Ni3P (space group I-4) by rev-vdW-DF2 (remark: not checked against measurements) => formation energy (from solid Ni and black phosphorus) -0.44 eV atom⁻¹